Calculated properties

When W3TaGe4Si4 (space group #8) is calculated with LDA (remark: doubtful: it includes the strain energy of another functional's geometry), the mixing enthalpy with respect to Cm WGeSi and Cm TaGeSi is -8.587 meV per atom.